{"compound": "gas-phase reaction Rh(acac)(cod) → Rh(CH3)(cod) + CH3C(O)CHCO", "system": "acac: acetylacetonate, cod: 1,5-cyclooctadiene", "method": "RPBE//PBE0-D3(BJ)", "remark": "not checked against measurements", "reaction enthalpy at 298 K [kJ/mol]": 220.3}